First-principles data

- AlIn5WO12 (P1): PBE0 (remark: doubtful: it includes the strain energy of another functional's geometry) mixing enthalpy with respect to R-3 Al6WO12 and R-3 In6WO12 15.44 meV per atom